{"formula": "Gd2O3", "case": "(0001)-oriented film, ca. 12 Å thick, outermost oxygen exchanged for sulfur", "xc": "WC", "largest on-site spin moment [μ_B]": 6.881}
{"formula": "2H-PbI2", "sg": "P-3m1", "experiment": "band gap = 2.4 eV", "xc": "PBE+D3(BJ)", "calculated lowest direct bandgap [eV]": 2.183}
{"formula": "ZrTiSi2", "sg": "#31", "xc": "LDA", "cell volume per atom [Å^3/atom]": 15.5}
{"formula": "ZrSeTe", "sg": "P3m1", "case": "sheet, 2 layers", "xc": "PBE+D3(BJ)", "remark": "doubtful", "work function Φ [eV]": 4.87}
{"formula": "AuAlO2", "sg": "#166", "case": "(11-20) surface, 4.3 Å thick film", "xc": "PBE", "ionisation energy [eV]": 4.71}
{"formula": "beta-Ta2N", "case": "tantalum-site antimony, 16.7% Sb-doped", "xc": "PBE", "a [Å]": 5.475, "c [Å]": 5.007, "average distance from the dopant site to its 3 nearest neighbors [Å]": 2.600, "lattice volume change on a per-atom basis [%]": 6.087}
{"formula": "rock-salt BaS", "sg": "#225", "case": "barium-site lanthanum, 6.25% La-doped", "xc": "r2SCAN", "a [Å]": 6.380, "average distance from the dopant site to its 6 nearest neighbors [Å]": 2.999, "lattice volume change on a per-atom basis [%]": -1.970}
{"formula": "Ge", "sg": "P-3m1", "case": "In substituting for Ge, 1 in 36", "xc": "r2SCAN", "calculated energy gap between occupied and unoccupied states [eV]": 0.000}
{"formula": "AuCr2GaO4", "sg": "#12", "case": "at a (001) biaxial strain of -1%, indices referred to the ordered structure's axes", "xc": "PBEsol", "remark": "not the ground state", "a [Å]": 12.50, "b [Å]": 2.898, "c [Å]": 5.061}
{"formula": "Zn2GaAl3O8", "sg": "#166", "case": "zinc-site indium, sublattice concentration 1/4", "xc": "PBEsol", "substitutional energy [eV]": 2.31}
{"formula": "FeB-type HfSi", "sg": "Pnma", "case": "(100) surface, 10.4 Å film", "xc": "optB88-vdW", "work function Φ [eV]": 3.10}
{"formula": "NaCl-type LuBi", "case": "(001) surface, 12.3 Å thick film", "xc": "r2SCAN", "work function Φ [eV]": 3.93}
{"formula": "Ge2SSe", "sg": "#11", "xc": "r²SCAN+rVV10", "remark": "doubtful: it includes the strain energy of another functional's geometry", "E_form [eV per atom]": -0.26}
{"formula": "WSSe", "sg": "P-6m2", "case": "P substituting for Se, 1 in 8", "xc": "r²SCAN+D3(BJ)", "substitutional energy [eV]": 1.37}
{"formula": "MgPb3O4", "sg": "#107", "case": "freestanding sheet, 1 layer thick", "xc": "vdW-DF-C09", "remark": "doubtful", "ionisation energy [eV]": 4.31}
{"formula": "CdAs2", "sg": "#98", "case": "arsenic-site germanium, +1% equibiaxial strain parallel to (001), Ge doping level 6.25%", "xc": "PBEsol", "a [Å]": 8.023, "c [Å]": 4.646, "average distance from the dopant site to its 4 nearest neighbors [Å]": 2.556, "lattice volume change on a per-atom basis [%]": -0.028}